Calculated properties

At the PBEsol+DMFT level, Ti3SiO (Cmcm) shows a largest lasting moment of a d shell in the paramagnet of 0.110 μB, a largest instantaneous moment of a d shell of 1.613 μB and a mass enhancement of the quasiparticles of 1.206.